At the HSE12+SOC level, Hf2HgN in P63/mmc shows a density of states within about 0.4 eV of the Fermi level of 0.240 states/eV per atom.
According to WC, Cu3In in Pm-3m has a density of states within about 0.4 eV of the Fermi level of 0.296 states/eV per atom.
At the DFT (r2SCAN) level, Zr2SnPt in C2/m (4 + 4 superlattice) shows a density of states within about 0.4 eV of the Fermi level of 0.604 states/eV per atom.
According to DFT (r2SCAN), Ba2AgIrS4 in Amm2 (2 + 2 superlattice) has a density of states within about 0.4 eV of the Fermi level of 0.406 states/eV per atom.
At the DFT (r2SCAN) level, Pt3PdCoNiGe6 in Pm shows a density of states within about 0.4 eV of the Fermi level of 0.205 states/eV per atom.
At the optB88-vdW level, CoAg2NiAl4 in Pmmm shows a density of states within about 0.4 eV of the Fermi level of 0.377 states/eV per atom, a spin polarisation near the Fermi level of -4.08 % and a largest spin moment on one atom of 0.178 μB.
According to DFT (r2SCAN), RuIn2 in P4/mmm has a density of states within about 0.4 eV of the Fermi level of 0.454 states/eV per atom.
According to r2SCAN+D3(BJ), VSeS in P3m1 (3 + 3 superlattice) has a density of states within about 0.4 eV of the Fermi level of 0.577 states/eV per atom, a spin polarisation near the Fermi level of 77.46 % and a largest spin moment on one atom of 1.208 μB.
According to BEEF-vdW, MoWRhCo in Pmmm (1 + 1 superlattice) has a density of states within about 0.4 eV of the Fermi level of 0.781 states/eV per atom.
According to r2SCAN-L, anti-NiAs-type NbN has a density of states within about 0.4 eV of the Fermi level of 0.206 states/eV per atom.
At the HSE12 level, Mg2Pt2AlGa in P-3m1 (2 + 2 superlattice) shows a density of states within about 0.4 eV of the Fermi level of 0.247 states/eV per atom.
At the r2SCAN+SOC level, Ta4W2TiAl in P4/mmm (1 + 1 superlattice) shows a density of states within about 0.4 eV of the Fermi level of 0.848 states/eV per atom.
According to DFT (r2SCAN), lautite (CuAsS) has a density of states within about 0.4 eV of the Fermi level of 0.070 states/eV per atom.
At the DFT (PBEsol) level, TaMoRh2 in P4/mmm (1 + 1 superlattice) shows a density of states within about 0.4 eV of the Fermi level of 0.707 states/eV per atom, a shear modulus (Hill average) of 121.3 GPa, a Young's modulus (Hill average) of 317.8 GPa, an elastic constant C11 of 506.9 GPa, an elastic constant C12 of 126.0 GPa and an elastic constant C13 of 193.3 GPa.
At the DFT (PBEsol) level, MoWCr2Ni2 in Pmma (2 + 2 superlattice) shows a density of states within about 0.4 eV of the Fermi level of 1.128 states/eV per atom.
According to rMS-RPBEl, TaNbSe2S2 in Cm (1 + 1 superlattice) has a density of states within about 0.4 eV of the Fermi level of 0.490 states/eV per atom.
At the N12 level, SmCoGe in P4/nmm shows a density of states within about 0.4 eV of the Fermi level of 2.437 states/eV per atom, a spin polarisation near the Fermi level of 69.59 % and a largest spin moment on one atom of 5.538 μB.
At the DFT (PBEsol) level, NbMoRu2Co2 in P-6m2 (1 + 1 superlattice) (remark: doubtful: the average over energy may be far from the value at the Fermi level itself, and can even change the other way) shows a density of states within about 0.4 eV of the Fermi level of 0.694 states/eV per atom.
According to DFT (LDA), CoNiSi2 in Pmn21 (2 + 2 superlattice) has a density of states within about 0.4 eV of the Fermi level of 0.421 states/eV per atom.
At the DFT (r2SCAN) level, CrWNi6 in P4/mmm (1 + 1 superlattice) shows a density of states within about 0.4 eV of the Fermi level of 1.432 states/eV per atom.
At the DFT (PBEsol) level, ZrTiTe2 in P-6m2 (2 + 2 superlattice) shows a density of states within about 0.4 eV of the Fermi level of 0.388 states/eV per atom.
According to SOGGA, Cr2Mn3In in P4/mmm has a density of states within about 0.4 eV of the Fermi level of 1.029 states/eV per atom.
According to HSEsol, IrPtSi2 in Pmc21 (1 + 1 superlattice) has a density of states within about 0.4 eV of the Fermi level of 0.109 states/eV per atom.
At the LDA+SOC level, Ta3W3Au2 in R32 (1 + 1 superlattice) shows a density of states within about 0.4 eV of the Fermi level of 1.000 states/eV per atom.
At the DFT (PBEsol) level, HfTiO in P2/c (2 + 2 superlattice) shows a density of states within about 0.4 eV of the Fermi level of 0.369 states/eV per atom.
According to DFT (LDA), Bi4Se2S in R-3m has a density of states within about 0.4 eV of the Fermi level of 0.166 states/eV per atom.
According to DFT (LDA), Cd2ScN in R-3m has a density of states within about 0.4 eV of the Fermi level of 0.672 states/eV per atom.
At the rMS-RPBEl level, TaSi2 in I4/mmm shows a density of states within about 0.4 eV of the Fermi level of 0.277 states/eV per atom.
At the DFT (PBEsol) level, CdHgSe2 in R-3m shows a density of states within about 0.4 eV of the Fermi level of 0.393 states/eV per atom.
According to mBEEF, Pd3Cu2Sb in Cmmm has a density of states within about 0.4 eV of the Fermi level of 0.355 states/eV per atom.
At the DFT (r2SCAN) level, PdAuIn3 in P2/c (2 + 2 superlattice) shows a density of states within about 0.4 eV of the Fermi level of 0.290 states/eV per atom.
At the hybrid DFT (HSE06) level, AuIn4Sb in R-3m shows a density of states within about 0.4 eV of the Fermi level of 0.366 states/eV per atom.